Simulation summary

intermetallic LiTaIrGa [F-43m] by PET-OMat-S (machine-learned potential) => enthalpy of formation -0.6 eV/atom
LiCuGa2Se4 (lithium copper gallium selenide) [I-4] by r2SCAN+D4 => calculated minimum direct band gap 1.364 eV
Ta8Pd [I4/mmm] by HISS => calculated band gap 0.0 eV
intermetallic Ca2Bi3 [C2/m] by MACE-MPA-0 (machine-learned potential) => volume per atom 34 Å^3/atom
La6As2PSb3 [C2/m] by PET-MAD-S 1.6 (machine-learned potential) => bulk modulus K 54 GPa
MgCdZn4Se2Te4 [C222] by r2SCAN (remark: without LO-TO splitting) => top zone-centre optical mode 288 1/cm
BaPtSb2 (barium platinum antimonide) [P2/m] by r2SCAN => Sb-site bond length averaged over the 3 nearest neighbours 2.783 angstrom
intermetallic Ca2Rh2Hg [Immm] by HISS => calculated band gap 0.0 eV